DFT results

r²SCAN predicts that monoclinic ordered Li2GeI3.5Br0.5 (space group Pm, monoclinic) has a net magnetization of 0.00 μB/atom. r²SCAN predicts that CsTlF4 (space group P4/mmm) has a calculated band-gap energy of 2.76 eV.